{"compound": "Cu2RuBa3O9", "space_group": "P-3m1", "method": "HSEsol", "largest on-site spin moment [μ_B]": 0.957}
{"compound": "Heusler GaNi2V", "method": "PBEsol+DMFT", "maximum dynamically screened moment of a d shell in the paramagnetic state [μ_B]": 0.411, "largest instantaneous d-shell magnetic moment [μ_B]": 1.928, "quasiparticle mass enhancement": 1.450}